DFT results

We ran r2SCAN on a neutral missing In atom in In3PtSn2Sr3 (space group P31m, no. 157) (27 atoms per supercell) and found that its DOS within ~0.4 eV of EF is 0.447 states/eV per atom.